Calculated properties

ordered ScRuGe₀.₅Si₀.₅ (Pmn2₁) by LAK => density of states N(E) averaged over approximately E_F ± 0.4 eV 0.645 states/eV per atom
Au₂SnTe₄Zn (I-42m) by rev-vdW-DF2 => theoretical bandgap energy 0.00 eV
ordered Sn₀.₅Ge₀.₅O₂ (P2/c), +1% (001) biaxial strain by rigid-ion Morse (force field) => volume 10.7 Å³ per atom
MgN₄PbTa₂ (I-4m2) by PBE => volume 12.1 Å³ per atom
germanium carbide (P3m1), -1.5% (0001) biaxial strain by GLLB-SC => theoretical smallest direct gap 4.330 eV
CrO₃Zr (Pnma) by LDA (remark: not the ground state) => largest on-site spin moment 2.952 μB
ordered Ta₀.₅Nb₀.₅C (P-6m2), -0.8% (0001) biaxial strain by LDA => lattice constant a 2.984 Å, c-axis length 5.700 Å, mass density 11.25 g/cm3, avg. NN distance r_NN 2.233 Å, d_min(Nb–first shell) 2.241 Å, first-shell Nb bond distance (max.) 2.241 Å
Ge₃V (Pm-3n) by PBEsol (remark: doubtful) => spin polarization around the Fermi energy -39.81 %